clean Co(0001) single-crystal surface, ordered monolayer of the alcohol C18H38O (R-OH → RO* + ½ H2, R = octadecyl), 3.81 molecules/nm², 1 per cell by optB88-vdW on rev-vdW-DF2 geometries (remark: not checked against measurements; uncertain by about 0.2 μB) -> adsorption-induced change in the spin magnetic moment of the ferromagnetic slab 0.0 μB per molecule